| Crystal | Symmetry | System | Theory | Remark | Result |
|---|---|---|---|---|---|
| Pd₃In₇ | Im-3m | neutral palladium vacancy, Pd-rich limit | DFT-r2SCAN | - | defect formation energy (no ionic relaxation) 1.94 eV; net magnetic moment change Δμ 0.0 μB |
| Li₂TaNbO₆ | R3 | - | r2SCAN with HSE06 band edges | only lower bounds | p-type pinning energy E_pin(p) − E_VBM 2.16 eV; n-type Fermi-level limit below the conduction band edge 0.55 eV |
| 1T-ZrS₂ | P-3m1 | interstitial lithium atom | DFT-HSE06 | - | (1+/0) donor level above the valence band 1.66 eV; (1+/0) donor level below the conduction band 0.02 eV |
| Ba₃Al₂SnSi (101) surface | Imm2 | outermost layer Al, subsurface Al and Ba | DFT-r2SCAN | - | WF 3.37 eV |
| CuAu-I ordered InGaAs₂ | P-4m2 | gallium vacancy complexed with beryllium incorporated on the gallium sublattice, ordered mixed crystal | DFT-r2SCAN | Be_Ga–v_Ga can rearrange into a lower defect | (2-/3-) triple acceptor level above the valence band 0.38 eV |
| Mg₂ZnO₃ | P-3m1 | zinc self-interstitial | r2SCAN with HSE06 band edges | further charges may be stable | number of unpaired electrons (q = +2) 0.00; number of unpaired electrons (q = +1) 1 |
| Ru₃Al₂Si₃ | P-1 | phosphorus incorporated on the silicon sublattice, 2i site at (0.46, 0.58, 0.65), under the growth conditions most favorable for the defect | r2SCAN with HSE06 band edges | further charges may be stable | formation energy for E_F in the middle of the band gap 1.04 eV |
| α-quartz GeO₂ (10-10) surface | P3₁21 | outermost layer Ge, subsurface O, from the bulk band edges | DFT-r2SCAN | - | EA 5.84 eV |
| Co₂Al₅ (0001) surface | P6₃/mmc | outermost layer a half layer of Al, subsurface 3 Al | DFT-r2SCAN | - | direction-averaged surface stress (tensile positive) 1.1 N/m |
| MgCdTe₂ | R3m | interstitial hydrogen atom | DFT-HSE06 | - | (1+/1-) transition level above the valence band 1.17 eV; (1+/1-) transition level below the conduction band 1.05 eV |
| Ti3Ru4Zn | R-3m | (10-11) surface, ending in Zn over Ru | DFT-r2SCAN | - | WF 4.35 eV |
| GeSiSe₃ | C2/m | nitrogen incorporated on the selenium sublattice, 4i site at (0.15, 0, 0.59), under the growth conditions most favorable for the defect | r2SCAN+rVV10 with HSE06 band edges | - | formation energy for E_F in the middle of the band gap 1.92 eV |